Calculated properties

PBEsol on HSE06 geometries predicts that Mg on Si's site in 3C-SiC (F-43m) (3C polytype, charge -1, spin 1/2, about C3v symmetry, nucleus: Si with 4 C at 1.88 to 1.89 Å, 4.59 Å from the atom with the most spin, mean of 3 alike) has a net spin on the atom (in its Voronoi cell) of 0.006 electrons.